Simulation summary

Formula & Case & Theory & Remark & Minimum Mo-Rh distance [Å] & Bader charge q_B of the Mo impurity [e] & Segregation-induced normal expansion of the grain boundary, relative to the undecorated boundary [Å] \\
\hline
Mo at the Σ3(112)[1-10] symmetric tilt GB in fcc Rh & substituting for Rh, 2.83 solute atoms per nm² & DFT (r2SCAN) & the solute's site lies off the boundary plane & 2.57 & 1.07 & 0.02 \\